DFT results

| crystal | symmetry | system | theory | result |
|---|---|---|---|---|
| C11b NbSi$_2$ | - | (001) biaxial strain, ε = +0.5% | DFT-PBE | DOS within ~0.2 eV of E$_F$ 0.322 states/eV per atom; mean Fermi velocity ⟨v$_F$⟩ 6.614 10⁵ m/s; energy relative to the unstrained structure 0.677 meV per atom; direction-averaged in-plane stress σ$_{ip}$ (positive for tension) 1.616 GPa |
| BAlPBi | No. 160 | at p = 4 GPa | PBE+D3(BJ) | DOS within ~0.2 eV of E$_F$ 0.310 states/eV per atom; mean Fermi velocity ⟨v$_F$⟩ 9.464 10⁵ m/s |
| LiMgIn$_2$ | No. 216 | at p = 6 GPa | DFT-PBEsol | DOS within ~0.2 eV of E$_F$ 0.461 states/eV per atom; mean Fermi velocity ⟨v$_F$⟩ 8.920 10⁵ m/s |
| hcp Fe | - | - | DFT-PBEsol | DOS within ~0.2 eV of E$_F$ 1.191 states/eV per atom |